KTl3Cl4 [Im-3m] by r2SCAN+rVV10 => ΔE_f -1.47 eV/atom
Eu2CoSi2O7 [P-421m] by r2SCAN+U => ΔE_f -2.97 eV/atom